4H-CSi, F interstitial, 4H polytype, charge +1, no free-carrier scattering, 1e20 defects/cm³, averaged over directions by HSE06 (partly with r²SCAN force constants) + T-matrix and Boltzmann transport (remark: the same calculation in r2SCAN missed its lab check on dopants that give free carriers; the defect's scattering is probably a little low; rough, as an atom is too loosely held to be harmonic) -> lattice thermal conductivity reduction at room temperature 43 %, additional thermal resistivity at room temperature 1.6 m K/kW